We ran transition-state theory on ωB97M-V//r2SCAN+rVV10 on the reaction N-H* + Ru(tmm)(CO)3 → N-Ru(CO)3(tmm·H)* (Ru(tmm)(CO)3 = tricarbonyl(trimethylenemethane)ruthenium) at a full inhibitor layer of HCOOH (bound by HCOOH + NH2* → CHO2* + NH3; 4.3 per nm²), less one molecule per cell, on amorphous Si₃N₄, surface groups: 4.3 NH₂/nm² + 4.3 NH/nm² (in-plane cell area 1.16 nm², pressure of the gas 10 Pa) (remark: not checked against measurements; from a constrained structure, not a true saddle; its edge-sharing tetrahedra may be unusually reactive; one patch of a glass that a learned potential made; the slab has a lower form; the true top may be higher; with estimated vibrations) and found that its log10 of the rate constant of the reaction from the adsorbed state in s⁻¹ (250 °C) is -1.4.

When the reaction [CHO2]* + Ru(tmm)(CO)3 → [CHO2]Ru(tmm)(CO)2* + CO (Ru(tmm)(CO)3 = tricarbonyl(trimethylenemethane)ruthenium) at a full inhibitor layer of HCOOH (bound by HCOOH + OH* → CHO2* + H2O; 1.4 per nm²) on methylated amorphous SiO2 (a model of SiOCH), with 2.8 Si-CH3 and 1.4 OH per nm² (1.45 nm² cell, gas at 10 Pa) is calculated with transition-state theory on ωB97M-V//r2SCAN+rVV10 (remark: not checked against measurements; an unconfirmed saddle; one patch of a glass that a learned potential made; the slab may have a lower form; with estimated vibrations), the log10 of the rate constant of the reaction from the adsorbed state in s⁻¹ (250 °C) is -5.2.

When the reaction BuNH2 → C4H10N* + H* (by N-H scission; BuNH2 = butylamine) on amorphous HfO2 with 6.7 OH per nm² (1.19 nm² cell, gas at 10 Pa) is calculated with transition-state theory on optB88-vdW//r2SCAN+rVV10 (remark: r2SCAN+rVV10 missed its lab check on sticking probabilities; a lower path may exist; one patch of a glass that a learned potential made; with estimated vibrations), the log10 of the rate constant of the reaction from the adsorbed state in s⁻¹ (250 °C) is 1.5.

We ran transition-state theory on HSE06-D3(BJ)//r2SCAN+rVV10 on the reaction Mo(CO)6 → Mo(CO)5* + CO at a full inhibitor layer of HCOOH (bound by HCOOH + OH* → CHO2* + H2O; 4.5 per nm²) on amorphous Al₂O₃ with 7.2×10¹⁴ OH/cm² (in-plane cell area 1.11 nm², pressure of the gas 10 Pa) (remark: not checked against measurements; from a constrained structure, not a true saddle; one patch of a glass that a learned potential made; the slab has a lower form; with estimated vibrations) and found that its log10 of the rate constant of the reaction from the adsorbed state in s⁻¹ (250 °C) is -10.3.

We ran transition-state theory on rev-vdW-DF2//r2SCAN+rVV10 on the reaction AlMe3 → C3H8Al* + H* (by C-H scission; AlMe3 = trimethylaluminium) at a full inhibitor layer of butanethiol (bound by BuSH → C4H9S* + ½ H2; 6.1 per nm²) on bare copper(111) (in-plane cell area 1.48 nm², pressure of the gas 10 Pa) (remark: not checked against measurements; a structure isn't fully relaxed; from a constrained structure, not a true saddle; includes a rearrangement of the surface; the inhibitors move aside, over an unknown barrier; with estimated vibrations) and found that its log10 of the rate constant of the reaction from the adsorbed state in s⁻¹ (250 °C) is -19.3.

When the reaction MoOCl4 → MoCl4* + O* on Ru(0001), with a quarter layer of O in hcp hollows (2×2) (1.01 nm² cell, gas at 10 Pa) is calculated with transition-state theory on rev-vdW-DF2//r2SCAN+rVV10 (remark: this method missed its lab check on sticking probabilities; a higher saddle may lie on the way; with estimated vibrations), the log10 of the rate constant of the reaction from the adsorbed state in s⁻¹ (250 °C) is 5.9.

We ran transition-state theory on optB88-vdW//r2SCAN+rVV10 on the reaction Mo(CO)6 → Mo(CO)5* + CO* at a full inhibitor layer of butyltrihydroxysilane (bound by Si(nBu)(OH)3 → SiC4H11O3* + ½ H2; 5.4 per nm²) on bare tungsten(110) (in-plane cell area 1.48 nm², pressure of the gas 10 Pa) (remark: not checked against measurements; a structure isn't fully relaxed; from a constrained structure, not a true saddle; the inhibitors move aside, over an unknown barrier; with estimated vibrations) and found that its log10 of the rate constant of the reaction from the adsorbed state in s⁻¹ (250 °C) is -72.5.